Computed values

- triclinic C2H4FNS (space group P-1, triclinic): LDA calculated VBM–CBM gap 2.50 eV
- tetragonal MgAc2O4 (magnesium actinium oxide) (space group I4/mmm, tetragonal): HSE06 calculated VBM–CBM gap 3.87 eV
- tetragonal Ag5Mn2Sb (silver manganese antimonide) (space group I4mm, tetragonal): PBEsol+DMFT calculated VBM–CBM gap 0.00 eV
- monoclinic Bi2Se3S (space group Cm, monoclinic): LDA calculated VBM–CBM gap 0.72 eV
- orthorhombic CH3Br (space group Cmc21, orthorhombic): LDA calculated VBM–CBM gap 4.39 eV
- trigonal BaZn2Bi2 intermetallic (space group P-3m1, trigonal): BEEF-vdW calculated VBM–CBM gap 0.00 eV
- Fe5Al3 (space group Im-3m), +2% biaxial strain in the (001) plane: HSE06 calculated VBM–CBM gap 0.00 eV
- tetragonal La2RhGa4Ge2 (lanthanum rhodium gallium germanide) (space group I4/mmm, tetragonal): HSE06 calculated VBM–CBM gap 0.00 eV
- TiFe2Al (space group P4/mmm), -0.75% biaxial strain in the (100) plane: PBEsol+DMFT calculated VBM–CBM gap 0.00 eV
- monoclinic AuAg2Sn4 intermetallic (space group C2/m, monoclinic): r2SCAN calculated VBM–CBM gap 0.00 eV
- orthorhombic TaNi2B4 (tantalum nickel boride) (space group Immm, orthorhombic), at 1.5 GPa: HSE03 calculated VBM–CBM gap 0.00 eV
- monoclinic MnV5B8 (manganese vanadium boride) (space group C2, monoclinic), -1.5% biaxial strain in the (100) plane: HSE06 calculated VBM–CBM gap 0.00 eV
- As4Se2S3 (space group C2/c), -3.6% uniaxial strain along [100]: revPBE0 calculated VBM–CBM gap 1.92 eV
- CoInAlSe4 (space group I-4): r2SCAN calculated VBM–CBM gap 1.38 eV
- BaPbTi2O6 (space group Amm2), +1.6% uniaxial strain along [010]: HSE03 calculated VBM–CBM gap 3.45 eV
- orthorhombic Hf4TiMo intermetallic (space group Amm2, orthorhombic), at 4 GPa: r2SCAN+SOC calculated VBM–CBM gap 0.00 eV
- orthorhombic LiCuZnHfS4 (space group P222, orthorhombic), -2% uniaxial strain along [010]: HSE06 calculated VBM–CBM gap 2.46 eV
- cubic TaPt3 intermetallic (space group Pm-3m, cubic), -2% biaxial strain in the (110) plane: WC calculated VBM–CBM gap 0.00 eV
- HfO2 (space group Pca21): RS-DDH calculated VBM–CBM gap 6.35 eV [measured: HfO2 (phase not stated): band gap 5.65 eV (300 K)]
- LiTaRuSi (space group F-43m): HSE06 calculated VBM–CBM gap 1.12 eV
- O (space group R-3m), at 1.5 GPa: HSE06+D3(BJ) calculated VBM–CBM gap 3.58 eV
- rhombohedral Sc6TeO12 (space group R-3, rhombohedral), at 4 GPa: evGW@r2SCAN calculated VBM–CBM gap 6.93 eV
- tetragonal Co2AgCu intermetallic (space group I-4m2, tetragonal): HSEsol calculated VBM–CBM gap 0.00 eV
- orthorhombic SrPb2Se3 (strontium lead selenide) (space group Immm, orthorhombic): r2SCAN calculated VBM–CBM gap 1.65 eV